DFT results

rutile GeO2 (P42/mnm), vacancy of Ge next to interstitial H, charge -2, spin 1/2, about Cs symmetry, nucleus: Ge with 6 O at 1.86 to 1.92 Å, 1.92 Å from the atom with the most spin
functional: hybrid DFT (HSE06)
remark: the isotropic part lacks core polarization
isotropic component of the germanium-73 hyperfine tensor: 10.6 MHz
uniaxial part (A∥ − A_iso)/2 of the Ge-73 hyperfine tensor: 0.27 MHz

diamond-cubic Ge, vacancy (Vac(Ge)), at the measured lattice, charge -2, spin 1, about C3v symmetry, nucleus: Ge with 4 Ge at 2.46 to 2.52 Å, 4.44 Å from the atom with the most spin, mean of 3 alike
functional: r²SCAN on HSE06 geometries
remark: the ground state is unsure; probably depends on the cell's size; sensitive to the k-mesh; the isotropic part lacks core polarization
isotropic component of the germanium-73 hyperfine tensor: -3.93 MHz
uniaxial part (A∥ − A_iso)/2 of the Ge-73 hyperfine tensor: -0.54 MHz

zinc-blende Si0.5Ge0.5, defect pair of interstitial hydrogen and a boron-for-germanium substitution (H(i)–B(Ge)), an ordered alloy, charge -1, spin 1/2, about C3v symmetry, nucleus: Ge with 4 Si at 2.40 to 2.41 Å, 5.87 Å from the atom with the most spin, mean of 3 alike
functional: hybrid DFT (HSE06)
remark: this charge is never the stable one; probably depends on the cell's size; the isotropic part lacks core polarization
isotropic component of the germanium-73 hyperfine tensor: -21.7 MHz
uniaxial part (A∥ − A_iso)/2 of the Ge-73 hyperfine tensor: -0.51 MHz